crystal; system; functional; remark; result
clean (2 × 1) Si(001) surface; band of the symmetric stretch of H bonded to two Si (one mode per cell) at the reacting site after the step Si2H6(g) → Si2H5* + H* (at the two atoms of one dimer (bare Si and bare Ge)), 2.4 nm² supercell; r2SCAN+rVV10; "not checked against measurements; this method's intensities are noisy on Si and Ge, and weak ones by twofold or more; the product may have lower forms"; IR band intensity per simulation cell (electric field along the surface normal) 14 km/mol
bare AlN(10-10); "band of the Mo-Cl stretch of Cl bonded to Mo (mixed with the motion of the slab's own bonds; one mode per cell) at the reacting site after the step MoO2Cl2 → MoO2Cl* + Cl*, 0.9 nm² supercell"; rev-vdW-DF2; "not checked against measurements; the product may have lower forms; less sure, as it couples to atoms that were held"; IR band intensity per simulation cell (electric field along the surface normal) 14 km/mol
hydroxylated m-HfO2(-111) with 2.3 terminal and 2.3 bridging OH groups per nm²; "band of the bend of OH bonded to two Hf (the 2nd highest in wavenumber of 4 such; one mode per cell) at the reacting site after the step O-H* + WF6 → O-WF5* + HF, 1.3 nm² supercell"; PBEsol; "not checked against measurements; the product may have lower forms"; IR band intensity per simulation cell (electric field along the surface normal) 1.1 km/mol
InP(100)-(2×2), ending in P dimers with one H each; "band of the bend of PH bonded to two In and P (the higher in wavenumber of 2 such; 4 modes per cell), 1.4 nm² supercell"; PBEsol; "not checked against measurements; rough, from few k-points"; in-plane IR intensity per cell (x + y) 490 km/mol
α-cristobalite SiO2(101) surface with 4.9 single silanol groups per nm²; "band of the bend of OH bonded to Si (the 3rd highest in wavenumber of 3 such; 2 modes per cell) at the reacting site after the step Hf-O-H* + ZrCl4 → Hf-O-ZrCl3* + HCl (earlier: HfCl4 binds at O-H and loses Cl as HCl, then H2O replaces the grafted group's Cl with OH, releasing HCl (three times)), 1.6 nm² supercell"; r2SCAN+rVV10; "not checked against measurements; the product may have lower forms; less sure, as it couples to atoms that were held"; IR band intensity per simulation cell (electric field along the surface normal) 81 km/mol
β-Si3N4(0001) with 6.0 NH2 and 6.0 NH per nm²; "band of the scissor of NH2 bonded to Si (6 modes per cell) at the reacting site after the step N-MoF5* + NH3 → N-MoF4(NH2)* + HF (earlier: MoF6 binds at N-H and loses F as HF; one surface proton had also moved), 1.5 nm² cell"; rev-vdW-DF2; "not checked against measurements; the product may have lower forms"; IR band intensity per simulation cell (electric field along the surface normal) 110 km/mol
otherwise H-covered Ge(001)-2×1, with its top layer of Si; "band of the wag of SiH2 bonded to two Ge (mixed with the bend of SiH bonded to Cl and two Ge; one mode per cell) at the reacting site before the step Cl* + H* → HCl(g) (with both atoms from the first of two neighbouring top atoms that aren't dimerised (SiH-Cl and SiH-H); each site atom also has an outer H), 2.6 nm² supercell"; PBEsol; not checked against measurements; IR band intensity per simulation cell (electric field along the surface normal) 0.0 km/mol
hydroxylated cubic bixbyite In2O3(111) at a bridging OH coverage of 3.4 per nm²; band of the O-H stretch of OH bonded to two In (3 modes per cell), 1.8 nm² supercell; PBEsol; not checked against measurements; IR band intensity per simulation cell (electric field along the surface normal) 46 km/mol
bare Ru(0001); "band of the antisymmetric deformation of CH3 bonded to three Ru (the higher in wavenumber of 2 such; one mode per cell) at the reacting site before the step Me* + H* → CH4 (earlier: CH4 dissociates at a bond to H), 1.0 nm² cell"; rev-vdW-DF2; not checked against measurements; IR band intensity per simulation cell (electric field along the surface normal) 0.5 km/mol
hydroxylated α-Al2O3(0001) (15.3 bridging OH/nm²); "band of the bend of OH bonded to two Al (the 3rd highest in wavenumber of 4 such; 2 modes per cell) at the reacting site before the step O-H* + SiMe3Cl → O-SiMe3* + HCl, 1.4 nm² supercell"; r2SCAN+rVV10; "not checked against measurements; less sure, as it couples to atoms that were held"; IR band intensity per simulation cell (electric field along the surface normal) 4.2 km/mol
clean GaN(0001)-2×2 with Ga adatoms; band of the bend of OH bonded to Ga (one mode per cell) at the reacting site after the step H2O(g) → OH* + H* (at an adatom and the nearest rest atom (bare Ga and bare Ga)), 1.0 nm² supercell; r2SCAN+rVV10; "not checked against measurements; the product may have lower forms"; IR band intensity per simulation cell (electric field along the surface normal) 26 km/mol
hydroxylated w-ZnO(0001) with a bridging OH density of 5.6 nm⁻²; "band of the Mo-O stretch of OH bonded to Mo and Zn (mixed with the skeletal bend at Zn bonded to four O; bend of OH bonded to three Zn; one mode per cell) at the reacting site after the step O-H* + MoO2Cl2 → O-MoO2Cl* + HCl, 1.1 nm² supercell"; PBEsol; "not checked against measurements; the slab has an unscreened polarization field; the product may have lower forms; rough, from few k-points"; in-plane IR intensity per cell (x + y) 370 km/mol